Computed values

When ScIn2AlGaN5 [Cm] is calculated with r2SCAN+SOC (remark: doubtful), the directionally averaged hole effective mass (harmonic mean) is 0.655 mₑ. We ran rVV10 on a nanosheet of Pt2SSe2Te [P21] (4 layers) (remark: doubtful: the gap is so narrow that the bands may be inverted) and found that its directionally averaged hole effective mass (harmonic mean) is 0.906 mₑ. When BaSr3PBr5 [Imm2] is calculated with optB88-vdW (remark: doubtful), the directionally averaged hole effective mass (harmonic mean) is 0.893 mₑ. When Ra2TlTaO6 [Fm-3m] is calculated with HSE (remark: doubtful), the directionally averaged hole effective mass (harmonic mean) is 0.687 mₑ. When LiAlSnSe4 [Imma] is calculated with r²SCAN, the directionally averaged hole effective mass (harmonic mean) is 0.604 mₑ and the optical transition energy (median) is 5.321 eV. We ran MGGAC on Cs2AlHF4 [P4/mmm] (remark: doubtful) and found that its directionally averaged hole effective mass (harmonic mean) is 4.406 mₑ. When Li3PSSe3 [Cm] is calculated with HSE, the directionally averaged hole effective mass (harmonic mean) is 1.091 mₑ. We ran r2SCAN+D3(BJ) on a nanosheet of Hf4SnS10 [C2/m] (1 layer) and found that its directionally averaged hole effective mass (harmonic mean) is 0.371 mₑ. We ran WC on NaLiTe [P4/nmm] and found that its directionally averaged hole effective mass (harmonic mean) is 0.465 mₑ. When Cs4Co2Se3SF2 [Cm] is calculated with HSE (remark: doubtful), the directionally averaged hole effective mass (harmonic mean) is 1.339 mₑ. When AgSnInSe3 [Cmcm] is calculated with GGA-PBEsol, the directionally averaged hole effective mass (harmonic mean) is 0.379 mₑ, the G_H is 18.55 GPa, the E_VRH is 47.78 GPa, the ν (Hill average) is 0.288 and the v_L (polycrystal) is 3.063 km/s. We ran r²SCAN on CsRbCaH4 [Cmcm] and found that its directionally averaged hole effective mass (harmonic mean) is 1.329 mₑ and its ΔE_mix vs. I4/mmm Cs2CaH4 and I4/mmm Rb2CaH4 is 3.678 meV per atom. When Ba2Sr2SnS5 [Cm] is calculated with TASK (remark: doubtful), the directionally averaged hole effective mass (harmonic mean) is 0.478 mₑ. We ran AK13 on GaIn4BP6 [Cm] and found that its directionally averaged hole effective mass (harmonic mean) is 0.327 mₑ. We ran r²SCAN on In2Al2PSb3 [Cm] and found that its directionally averaged hole effective mass (harmonic mean) is 0.157 mₑ. We ran r²SCAN on a nanosheet of PbZnTe2 [P3m1] (2 layers) and found that its directionally averaged hole effective mass (harmonic mean) is 0.855 mₑ. We ran GGA-PBEsol on Cd4Mg3ZnO8 [P1] and found that its directionally averaged hole effective mass (harmonic mean) is 0.533 mₑ and its ΔE_mix vs. Cm CdZnO2 and Cm CdMgO2 is -0.725 meV per atom. We ran r²SCAN on Cs6GaBAs4 [C2] (remark: doubtful) and found that its directionally averaged hole effective mass (harmonic mean) is 2.026 mₑ. When CsUO3Br [P21/m] is calculated with GGA-PBEsol (remark: doubtful), the directionally averaged hole effective mass (harmonic mean) is 4.896 mₑ. We ran rVV10 on a nanosheet of FeC6Sn2N6 [P-3] (2 layers) (remark: doubtful) and found that its directionally averaged hole effective mass (harmonic mean) is 2.685 mₑ. When Zr3TiS4Se4 [Cm] is calculated with vdW-DF-C09 (remark: doubtful: the gap is so narrow that the bands may be inverted), the directionally averaged hole effective mass (harmonic mean) is 0.249 mₑ. When a nanosheet of ordered W0.75Mo0.25S2 [Pm] (1 layer) is calculated with r2SCAN+D3(BJ) (remark: doubtful), the directionally averaged hole effective mass (harmonic mean) is 0.429 mₑ. We ran HSE on MgAg2SiTeS3 [Cm] and found that its directionally averaged hole effective mass (harmonic mean) is 0.778 mₑ. When In2BP3 [I-4m2] is calculated with r2SCAN+D3(BJ), the directionally averaged hole effective mass (harmonic mean) is 0.194 mₑ. We ran r²SCAN on a nanosheet of Ge3S2I2 [C2/m] (1 layer) (remark: doubtful) and found that its directionally averaged hole effective mass (harmonic mean) is 0.126 mₑ. We ran r²SCAN on SnZrPtSTe4Se [Cm] (remark: doubtful: the gap is so narrow that the bands may be inverted) and found that its directionally averaged hole effective mass (harmonic mean) is 0.249 mₑ. When Gd2ZrO5 [Cmcm] is calculated with GGA-PBEsol, the directionally averaged hole effective mass (harmonic mean) is 1.671 mₑ, the G_H is 42.82 GPa, the E_VRH is 116.9 GPa, the largest single-site spin moment (m_max) is 6.833 μ_B, the ν (Hill average) is 0.365 and the v_L (polycrystal) is 5.629 km/s. When Ca2Bi2SbPO8 [Cm] is calculated with optB88-vdW (remark: doubtful), the directionally averaged hole effective mass (harmonic mean) is 2.655 mₑ. We ran r2SCAN+rVV10+SOC on a nanosheet of Ge2SnF8 [C2/m] (3 layers) and found that its directionally averaged hole effective mass (harmonic mean) is 2.233 mₑ. When In6P4SbAs [C222] is calculated with r²SCAN, the directionally averaged hole effective mass (harmonic mean) is 0.104 mₑ, the maximum zone-centre vibrational frequency of the computational cell is 320.3 1/cm and the ΔE_mix vs. I-4m2 In3P2As and I-4m2 In3P2Sb is 2.640 meV per atom. We ran HISS+SOC on Ba2Bi2S5 [C2/m] and found that its directionally averaged hole effective mass (harmonic mean) is 0.304 mₑ. When Zn2HfO4 [C2/m] is calculated with MS-B86bl, the directionally averaged hole effective mass (harmonic mean) is 1.795 mₑ.